Formula  System  Functional  Distance from the Al solute to the nearest Co atom [Å]  Distance from the Al solute to the nearest Si atom [Å]  q_Bader of the Al solute [e]  Voronoi atomic volume of segregated Al [Å3]
Al substituting for Si at the Σ9 (221)[1-10] symmetric tilt grain boundary in fluorite CoSi2  most stable site, solute coverage of 1 atom per 1.27 nm²  DFT-r2SCAN  2.42  2.65  2.12  15.4